Computed values

Within r2SCAN, LiNiZnSi (lithium nickel zinc silicide) (space group F-43m) is found to have a volume of 11.7 Å³ per atom.